Calculated properties

## HfSiO4 in I41/amd, P on Si's site, charge -2, spin 1/2, about C1 symmetry, nucleus: Hf with 8 O at 2.03 to 2.29 Å, 3.47 Å from the atom with the most spin
DD-PBE0 on HSE06 geometries results
remark: this charge is never the stable one; the isotropic part lacks core polarization
isotropic hyperfine coupling constant of ¹⁷⁷Hf: -4.65 MHz
axial part (A∥ − A_iso)/2 of the ¹⁷⁷Hf hyperfine tensor: -0.20 MHz

## monoclinic HfO2 in P21/c, #14, Si_Hf defect, charge +1, spin 1/2, about C1 symmetry, nucleus: Hf with 7 O at 2.03 to 2.27 Å, 2.15 Å from the atom with the most spin
PBEsol on HSE06 geometries results
remark: the isotropic part lacks core polarization
isotropic hyperfine coupling constant of ¹⁷⁷Hf: -6.95 MHz
axial part (A∥ − A_iso)/2 of the ¹⁷⁷Hf hyperfine tensor: 0.69 MHz

## HfZrO4 in Pc, #7, Si_Hf defect, polar orthorhombic phase, Hf and Zr in alternate (001) planes, charge +1, spin 1/2, about C1 symmetry, nucleus: Hf with 7 O at 2.08 to 2.22 Å, 3.49 Å from the atom with the most spin
DD-PBE0 on HSE06 geometries results
remark: the isotropic part lacks core polarization
isotropic hyperfine coupling constant of ¹⁷⁷Hf: -8.49 MHz
axial part (A∥ − A_iso)/2 of the ¹⁷⁷Hf hyperfine tensor: 0.23 MHz